Simulation summary

In the lab, YAlO3 (phase not stated) shows a static permittivity of 16 (77 K, at 10 GHz). According to PBE, YAlO3 (space group R32) has a static k value of 18.9.

As measured, unstrained Si3N4 (amorphous) has a static permittivity of 7.5 (298 K). According to PBEsol, willemite-II Si3N4 (under biaxial strain of -4.5% in the (110) plane) has a static k value of 9.9.